Computed values

SrCaSi [F-43m], neutral Sr vacancy, 24-atom cell / hybrid DFT (HSE06) (remark: doubtful) / computed widest gap near the Fermi level: 0.473 eV / computed gap between filled and empty levels: 0.473 eV
ScPSe [P4/nmm, no. 129], arsenic-on-phosphorus substitution, doped with 6.25% arsenic / hybrid DFT (HSE06) / computed gap between filled and empty levels: 0.000 eV
(010)-oriented VMoW2O8 surface [Cmm2, no. 35], 6.8 Å slab / hybrid DFT (HSE06) / net moment: 0.08 μB per atom
wurtzite CdSe [P63mc], Nb substituting for Cd, 12.5% Nb / DFT (r2SCAN) (remark: doubtful: the moment doesn't fit the electron count, so bands are partly filled on this k-mesh) / net spin moment of the cell: 2.594 μB / largest spin moment on one atom: 1.726 μB
Zn3Rh2Y [P6/mmm, no. 191] / r²SCAN+rVV10+SOC / density of states within about 0.4 eV of the Fermi level: 0.580 states/eV per atom
AlPd4Mg3 [I4/mmm, no. 139], neutral aluminum vacancy defect, 32-site supercell / DFT (r2SCAN) / density of states within about 0.4 eV of the Fermi level: 0.349 states/eV per atom
Cd2Ca2P3 [C2/m, no. 12] / DFT-PBEsol / energy of formation: -0.72 eV per atom
ScSbTe [I4/mmm, no. 139], neutral interstitial nitrogen, 30-site supercell / DFT (r2SCAN) / largest shift of a host atom: 0.513 Å
ordered W0.75Mo0.25 [C2/m, no. 12], niobium-on-molybdenum substitution, substitution level 1/8 / hybrid DFT (HSE06) / density of states within about 0.4 eV of the Fermi level: 0.351 states/eV per atom
GeCu2O4 [C2/c], Nb substituting for Ge, 1 in 4 / HLE17 (remark: doubtful) / net spin moment of the cell: 0.002 μB / largest spin moment on one atom: 0.522 μB
Mn5B2Ga [I4/mcm, no. 140] / DFT (LDA) / density of states within about 0.4 eV of the Fermi level: 0.949 states/eV per atom / spin polarisation near the Fermi level: 27.59 % / largest spin moment on one atom: 1.748 μB
PdTiGe [P-6m2, no. 187] / DFT (LDA) / density of states within about 0.2 eV of the Fermi level: 0.595 states/eV per atom / mean Fermi velocity: 3.337 10⁵ m/s
Ni3IrSe8 [P-3m1, no. 164], 2D slab, layer count 2 / HSE06+D3(BJ) / density of states within about 0.2 eV of the Fermi level: 0.241 states/eV per atom
(001)-oriented NbScGe surface [I4/mmm, no. 139], 7.4 Å slab / PBEsol+DMFT / largest lasting moment of a d shell in the paramagnet: 0.124 μB / largest instantaneous moment of a d shell: 1.718 μB / mass enhancement of the quasiparticles: 1.046
Re2Mo3S10 [Cm, no. 8], 2D slab, layer count 2 / rVV10 / density of states within about 0.2 eV of the Fermi level: 0.327 states/eV per atom
AlZrMg, (10-10) slab, approximately 14 Å thick, indexed in the ordered unit cell, with Si on the outermost Al sites / DFT-PBEsol / mean distance to the nearest neighbour: 2.789 Å / height between the outermost atoms: 11.61 Å / distance from a replaced site to the nearest atom of the rest of the film: 2.703 Å
Sr2ScRuO6 [C2/m], neutral O vacancy (5-fold site), 30-atom cell, from the pure elements / MACE-MPA-0+D3(BJ) (machine-learned potential) (remark: not the ground state) / defect formation energy: 3.67 eV
(110)-oriented NiYF5 surface [C2/c, no. 15], 10.1 Å slab / hybrid DFT (HSE06) (remark: not the ground state) / largest spin moment on one atom: 1.788 μB
YMoN3 [Cmcm] / DFT-PBEsol / energy of formation: -1.00 eV per atom
Nb2Ta2Hf, (0001) slab, approximately 10 Å thick, indexed in the ordered unit cell, with V on the outermost Ta sites / LDA+SOC / computed band gap: 0.00 eV
ordered Cd0.8Zn0.2Se0.4Te0.6 [R3m, no. 160] / hybrid DFT (HSE06) / computed smallest direct gap: 1.147 eV
Ti3Pt2Ni [P21/m] / DFT-PBEsol / volume: 14.7 Å³ per atom
WNbTa2C4 [R3m, no. 160] / PET-OMAD-S (machine-learned potential) / volume: 10.8 Å³ per atom
Ti2WO6, (10-10) slab, approximately 13 Å thick, indexed in the ordered unit cell, with Nb on the outermost Ti sites / LDA+U / density of states within about 0.2 eV of the Fermi level: 0.514 states/eV per atom
zinc metasilicate (ZnSiO3) [Ibam, no. 72], copper-on-zinc substitution, substitution level 1/8 / DD-RSH-CAM (remark: doubtful) / computed widest gap near the Fermi level: 8.621 eV
Cs2PbSbH [P21/m], (010) surface, 7.0 Å film / PBEsol+D3(BJ) / ionization potential: 2.72 eV
(100)-oriented CuBaPS4 surface [I-4, no. 82], 10.1 Å slab / hybrid DFT (HSE06) / ionization potential: 5.78 eV
Mn3NbTi2 [P4/mmm, no. 123], neutral manganese vacancy defect (next to 8 Ti), 24-site supercell / PBEsol+DMFT / largest lasting moment of a d shell in the paramagnet: 1.563 μB / largest instantaneous moment of a d shell: 2.473 μB
ordered Ga0.25Al0.75As0.5Sb0.5 [Cm, no. 8] / PET-OMat-S (machine-learned potential) / energy of formation: -0.27 eV per atom
Zn5HgS3Te3 [P3m1, no. 156], aluminum-on-zinc substitution (site 1 of 5), substitution level 1/15 / DFT (LDA) (remark: doubtful) / net spin moment of the cell: 0.092 μB / largest spin moment on one atom: 0.009 μB
(101)-oriented ZnBaSe2 surface [P42/m, no. 84], 12.8 Å slab / r²SCAN+SOC (remark: doubtful: it includes the strain energy of another functional's geometry) / surface energy: 0.33 J/m²
(001)-oriented WTa2 surface [I4/mmm, no. 139], 9.8 Å slab / DFT-PBEsol / computed band gap: 0.00 eV